Calculated properties

crystal, symmetry, functional, remark, ΔH_f [eV atom⁻¹]
Ca1 Mg1 N4 Sr2 Zn2, "Amm2, #38", HSE06 hybrid DFT, -, -0.42
Au2 Pt1 Zn3, "P4/mmm, #123", r2SCAN meta-GGA, -, -0.34
Sc1 Zr3, "P4/mmm, #123", DFT (PBEsol), -, 0.03
As2 Ga3 In2 Sb3, "R3m, #160", AM05, -, -0.14
Cd1 Cs1 Li1 O2, "C2/m, #12", N12, doubtful: it includes the strain energy of another functional's geometry, -1.23
Mg2Cd2ZnSe5, Imm2, r2SCAN meta-GGA, -, -1.05
Ag1 Sb1 Se1, "C2/m, #12", SG4, -, -0.02
CsMgP, P4/nmm, PET-OMat-S+D3(BJ) (machine-learned potential), -, -0.66
Cu1 In3 Ni1, "P3m1, #156", DFT (PBEsol), -, -0.10
Co1 Ir7, "Fm-3m, #225", vdW-DF2, doubtful: it includes the strain energy of another functional's geometry, 0.15
Ca1 Ga2 N1 P3 Si1, "Cm, #8", r2SCAN meta-GGA, -, -0.58
Al4 As1 Bi3, "P-43m, #215", r2SCAN meta-GGA, -, -0.12
Cu1 In4 Ni3, "Im-3m, #229", MACE-MPA-0 (machine-learned potential), -, -0.03
Pb2Sn2HgSe5, Cm, DFT-LDA, doubtful: it includes the strain energy of another functional's geometry, -0.38
Ba2 Cu3 P1, "Pmm2, #25", PET-OMat-S (machine-learned potential), -, -0.32
kusachiite (Bi2CuO4), -, DFT-LDA, not the ground state; doubtful: it includes the strain energy of another functional's geometry, -1.33
F8 Sn1 Sr2, "C2/m, #12", MS2, doubtful: it includes the strain energy of another functional's geometry, -3.33
CaNiRuGe2, I-4m2, SCAN, doubtful: it includes the strain energy of another functional's geometry, -0.63
Sr2ZnI6, C2/m, r2SCAN meta-GGA, doubtful: it includes the strain energy of another functional's geometry, -1.62
Ac1 Ag1 Pb2 Se4, "I4/mmm, #139", PBEsol+SOC, doubtful: it includes the strain energy of another functional's geometry, -0.81
YOs2Al2B, P4/mmm, RPA@r2SCAN, doubtful: it includes the strain energy of another functional's geometry, -0.51
Ag2 Cu1 Mg3, "P4/mmm, #123", DFT (PBEsol), -, -0.18
BeZn4Se5, I-4m2, r2SCAN+D4, doubtful: it includes the strain energy of another functional's geometry, -0.84
Au2SbTe, P-6m2, HSE06 hybrid DFT, -, 0.05
Ba1 Ga3 Rh2, "P6/mmm, #191", optB88-vdW, doubtful: it includes the strain energy of another functional's geometry, -0.54
Ir2Si, P-62m, optB86b-vdW, doubtful: it includes the strain energy of another functional's geometry, -0.29
Lu2 S1, "P4/nmm, #129", DFT (PBEsol), -, -1.30
As1 Bi2 Ga4 Sb1, "I-4, #82", r2SCAN+D4, doubtful: it includes the strain energy of another functional's geometry, -0.14
Ca2 O6 Pb1 W1, "C2/m, #12", DFT-LDA, doubtful: it includes the strain energy of another functional's geometry, -2.64
B1 Bi1 S4 Sr1, "C2/m, #12", optB86b-vdW, doubtful: it includes the strain energy of another functional's geometry, -1.06
SnHg2ZnTe4, P-4m2, HSE06 hybrid DFT, -, -0.25
Ca3 Mg3 Zn2, "P-62m, #189", r2SCAN+D3(BJ), doubtful: it includes the strain energy of another functional's geometry, -0.10